Within HSE06, Cr on Zn's site in wurtzite ZnO (P63mc) (charge +1, spin 3/2, about Cs symmetry) is found to have a net spin on all the Cr atoms of 2.78 electrons, a net spin on all the O atoms of 0.18 electrons and a net spin on all the Zn atoms of 0.04 electrons.

A substitutional Sn impurity paired with Cr at an interstitial site in c-silicon (charge state +1, total spin 5/2, approximate point group C2v) was studied in PBEsol on HSE06 geometries, where its net spin on all the Cr atoms equals 3.33 electrons, its net spin on all the Si atoms equals 1.61 electrons and its net spin on all the Sn atoms equals 0.07 electrons.

Within DD-PBE0 on HSE06 geometries, Cr on the Ti site in anatase (titanium dioxide) (Q = 0, S = 1, pseudo-C2v symmetry) is found to have a net spin on all the Cr atoms of 1.96 electrons, a net spin on all the O atoms of -0.03 electrons and a net spin on all the Ti atoms of 0.07 electrons.

Within HSE06, Cr on the Hf site in ordered Hf$_{0.5}$Zr$_{0.5}$O$_2$ (Pc, monoclinic) (polar orthorhombic, Hf–Zr ordered on alternate (001) planes, defect charge 0, spin 1, roughly C1-symmetric) is found to have a net spin on all the Cr atoms of 2.07 electrons, a net spin on all the Hf atoms of 0.01 electrons, a net spin on all the O atoms of -0.10 electrons and a net spin on all the Zr atoms of 0.02 electrons.